Calculated properties

With HSE, we obtain for tetragonal BLiTe$_2$ [I$\bar{4}$2d] (remark: without LO-TO splitting) a top zone-centre optical mode of 564 cm^-1. Calculations on orthorhombic lithium calcium bromide (LiCaBr$_5$) [Pnma] with r²SCAN (remark: without LO-TO splitting) yield a top zone-centre optical mode of 314 cm^-1. With r²SCANh, we obtain for triclinic mercury titanium oxide (HgTi$_2$O$_5$) [P$\bar{1}$] (remark: without LO-TO splitting) a top zone-centre optical mode of 876 cm^-1. Calculations on ZnTaNbO6 [Pbcn] with HSE (remark: without LO-TO splitting) yield a top zone-centre optical mode of 911 cm^-1.